Computed values

With ωB97M-V//ωB97X-D3(BJ), we obtain for the gas-phase dissociation 4-NCC6H4NH2⁺ → C7H4N⁺ (SMILES N#Cc1cc[c]cc1) + NH2 (parent molecule: 4-aminobenzonitrile) (remark: not checked against measurements) an energy of dissociation at 0 K of 5.19 eV.
With r2SCAN+rVV10, we obtain for a short-circuited Mo(110)/Hf0.5Zr0.5O2(001)/Mo(110) capacitor with a polar Pca2_1 film (8 cation planes thick, ordered alloy, bcc Mo strained to fit the film, abrupt single-domain model, polarization counted from cubic fluorite, with 1/6 O added for each outermost cation at its top interface, polarized away from the top interface, at the interface that the polarization points toward) (remark: not checked against measurements) a distance between the film's outermost cation plane and the first electrode plane of 2.56 Å, a rumpling of the electrode's first atomic plane of 0.34 Å, an areal Bader charge density of the nearer half of the electrode of 0.24 e/nm², an average Bader charge per O atom in the film's outermost O layer of -1.26 e and a maximum protrusion of film oxygen beyond the film's outermost cations of 1.11 Å.
Calculations on initially clean amorphous HfO2 after adsorption of 10.0 HF/nm² (surface unit cell of 1.20 nm²) with r2SCAN+rVV10 (remark: a rebuilt layer, which a real surface needn't reach; from a provisional projection; one patch of a glass that a learned potential made) yield an average ICOHP of the intact O–Hf back bonds before surface modification (lifted surface O bonded to 2 added H) of -4.13 eV and an ICOHP_avg of retained O–Hf back bonds following the modification step (lifted surface O coordinated by 2 introduced H) of -3.48 eV.
With B3LYP-D4/C-PCM, we obtain for the first intermediate in the aqueous cleavage of the Si-O bond of Si(OH)3-OCH3 (a cluster model of deposited SiO2) by water (3 further explicit waters, in pure water, associative path; at this point: adduct) an interatomic distance r(Si-O) for the bond to the departing group of 1.701 Å.
Calculations on the Σ5 (210)[001] symmetric tilt CSL boundary in L1₂ Al3Sc with Al substituted by Ag (one impurity atom per 1.12 nm²) with DFT (PBEsol) (remark: not checked against measurements) yield a change in ideal work of separation per segregant atom, Rice-Wang thermodynamic model, segregant at its most favourable site on either fracture surface (negative if embrittling) of 0.45 eV.
Calculations on an O atom (in C3H9O3Si; bonded to C and Si; one of 2 alike) of the adsorbed product of the step O-H* + SiPh(OMe)3 → O-Si(OMe)3* + C6H6 on am-SiO2 with a surface OH concentration of 4.1 per nm² (surface coverage 0.69 nm⁻²) with r2SCAN ΔSCF on r2SCAN+rVV10 geometries (remark: its lab check passed, but had no case like this; one small patch, and a learned potential made the glass; the surface is metastable, as it has a lower form; the product may have lower forms) yield an O 1s binding energy (referenced to the vacuum level of the adsorbate-free surface, calibrated to one measured line) of 538.18 eV, an O 1s relative binding energy (substrate line set to zero) of -0.02 eV, an initial-state part of BE(O 1s) − BE(substrate O 1s) of -0.37 eV and an O 1s final-state shift vs. the substrate line of 0.35 eV.
Calculations on the intrinsic stacking fault on (111) in InP [F-43m] (under 2% compressive biaxial strain in the plane) with r2SCAN meta-GGA (remark: not checked against measurements) yield a planar fault energy of 13.1 mJ/m².
Calculations on the reaction O-H* + MoCl5 → O-MoCl4* + HCl at a full inhibitor layer of (dimethylamino)dimethyl(octyl)silane (bound by SiMe2(nOct)(NMe2) + H* → SiC10H23* + C2H7N; 2.7 per nm²), less one molecule per cell, on amorphous Al2O3 film surface with an areal OH density of 7.2/nm² (1.11 nm² slab cell, gas phase at 10 Pa) with transition-state theory on r2SCAN+rVV10 (remark: not checked against measurements; energies may be too low, as the slab itself rearranged; one patch of a glass that a learned potential made; the slab has a lower form; with estimated vibrations) yield an activation energy of the reaction from the adsorbed state, from the local Arrhenius slope at 400 °C of 0.64 eV, a log10(A / s⁻¹) for the reaction from the adsorbed state at 400 °C of 11.0, a decadic logarithm of the rate coefficient in s⁻¹ for reaction out of the adsorbed state at 400 °C of 6.2, a log10 kr (reverse reaction, kr in s⁻¹) at 400 °C of 9.7 and a log10 of the reactive uptake coefficient at 400 °C of -4.9.
Calculations on the dissociation of adsorbed Mo(PF3) into adsorbed Mo and adsorbed PF3 on the Si-terminated Mo3Si(110) surface with harmonic transition-state theory on rev-vdW-DF2 (remark: this method missed its lab check on barriers; no saddle was found on the path) yield a log10 of the rate constant of the forward reaction in s⁻¹ at 200 °C of 2.4, a log10 of the rate constant of the forward reaction in s⁻¹ at 300 °C of 4.6, a log10 of the rate constant of the forward reaction in s⁻¹ at 400 °C of 6.1 and a lg(k_rev/s⁻¹) at 300 °C, site-normalised, unit coverages of 4.4.
With rev-vdW-DF2, we obtain for the reaction H2* + F* → HF* + H* on W(110) (remark: this method missed its lab check) an activation barrier with respect to the separately adsorbed reactants of 0.84 eV.
Calculations on phosphorus replacing aluminum in ordered In0.75Al0.25As [P-43m, No. 215] (ordered compound, μi set to the pure elements) with rev-vdW-DF2 with HSE06 band edges (remark: not checked against measurements) yield a formation energy with the Fermi level at midgap of 2.36 eV and a favored charge state for the Fermi level at the gap center of 2 e.
With LAK on r2SCAN geometries, we obtain for an O atom (bonded to 2 Ga and 2 Zn; 3.97 Å from the defect) at an O vacancy holding two H (charge +2; as one H on metal and a hydroxyl; the missing O was bonded to 2 In, 1 Ga and 1 Zn; nearest metals Ga at 1.7 Å, Zn at 2.0 Å, In at 2.6 Å, In at 2.9 Å and Ga at 3.1 Å) in low-density a-InGaZnO4 model with ρ = 5.53 g·cm⁻³ (remark: such values missed their lab check; a learned potential made the glass) an oxygen-17 quadrupolar coupling C_Q of 3.71 MHz.
With RPBE ΔSCF on r2SCAN+rVV10 geometries, we obtain for an Al atom (in C4H10Al; bonded to 2 C, and to 4 Mo of the surface) of reacted AlEt3 (split into C4H10Al (on Mo) and C2H5 (on Mo)) on clean (110) surface of molybdenum (surface coverage 0.89 nm⁻²) (remark: not checked against measurements; other products may be lower) a core-level Al 2p3/2 binding-energy shift (relative to Al bonded to 3 C in gaseous AlEt3, after adding the adsorbate-free surface's work function) of -2.20 eV.
With ωB97M-V/C-PCM//B3LYP-D4 with no outer waters, we obtain for the aqueous equilibrium [TaO(OH)3(H2O)2] + H4SiO4 ⇌ [Ta(H3SiO4)(OH)4(H2O)] + H2O (ligand, in any protonation state: silicate) (remark: not checked against measurements, and ωB97M-V/SMD's mean absolute error on binding constants is 8.1 log units) a log K at 25 °C of 8.3.
With B3LYP-D4/C-PCM, we obtain for the third transition state in the aqueous cleavage of the Si-Si bond of Si(SiH3)2(OH)-SiH3 (a cluster model of silicon) by F⁻ with NH4⁺ (3 further explicit waters, etchant at 1 mol/L, its parts already together, associative path; at this point: H transfer) a Si–Si_LG distance (LG: leaving group) of 4.079 Å and an imaginary frequency magnitude of 861 cm-1.
With HSE06 ΔSCF, we obtain for a Zn atom (bonded to 4 O at 1.92 to 2.06 Å; 1.7 Å into the amorphous InGa3Zn2O8 from the interface) in a stack of amorphous Al2O3 on amorphous InGa3Zn2O8 (remark: atoms' shifts narrowly missed their lab check; one small model of the interface) a zinc 2p binding energy minus its average over the interior of the amorphous InGa3Zn2O8 layer of -0.18 eV.